DFT results

## In2GaAsP2 (Cc)
AM05 results
hole conductivity effective mass (directional harmonic mean): 0.119 m0